{"formula": "ScRuB", "sg": "No. 157", "xc": "GGA-PBEsol", "average DOS within approximately ±0.4 eV of the Fermi level [states/eV per atom]": 0.621}
{"formula": "HfMoN2 (11-20) surface", "sg": "No. 187", "case": "d_slab = 5.4 Å", "xc": "GGA-PBEsol", "remark": "doubtful", "E_vac − EF [eV]": 3.5}
{"formula": "InAlO3 (11-20) surface", "sg": "No. 160", "case": "d_slab = 6.5 Å", "xc": "LDA", "remark": "doubtful: it includes the strain energy of another functional's geometry", "surface energy σ [J m⁻²]": 1.6}
{"formula": "NiAl3", "sg": "R-3m", "case": "(11-20) surface, 5.7 Å film", "xc": "GGA-PBE", "average DOS within approximately ±0.2 eV of the Fermi level [states/eV per atom]": 0.471}
{"formula": "MnCoB2 (1 0 0) surface", "sg": "No. 31", "case": "d_slab = 6.0 Å", "xc": "GGA-PBE", "average nearest-neighbor distance ⟨dNN⟩ [Å]": 1.926, "distance between the top and bottom atomic planes of the slab [Å]": 4.645, "minimum nearest-neighbour distance [Å]": 1.768}
{"formula": "PdNiGeSi (1 0 0) surface", "sg": "No. 31", "case": "d_slab = 6.7 Å", "xc": "GGA-PBE", "surface energy σ [J m⁻²]": 1.3}
{"formula": "θ-Al2O3 (0 0 1) surface", "sg": "No. 12", "case": "d_slab = 11.0 Å", "xc": "PBEsol+D3", "VBM depth below vacuum [eV]": 6.7}
{"formula": "CeTe", "sg": "Pm-3m", "case": "(110) surface, 5.3 Å film", "xc": "LDA", "total magnetic moment per atom [Bohr magnetons per atom]": 0.7}